With BLYP+D3(BJ), we obtain for rhombohedral Ga₇P₃Sb₄ (No. 160) (+2% uniaxial deformation along [0001]) a total energy per atom referenced to zero strain of 3.559 meV atom⁻¹ and a stress along the uniaxial loading direction (positive for tension) of 2.258 GPa.
With PET-OMAD-S+D3(BJ) (machine-learned potential), we obtain for rhombohedral In₂GaAl₂N₅ (No. 160) ((0001) in-plane biaxial strain of +2.4%, no out-of-plane cell relaxation) a total energy per atom referenced to zero strain of 16.62 meV atom⁻¹ and an average of the two in-plane principal stresses (tension taken as positive) of 8.509 GPa.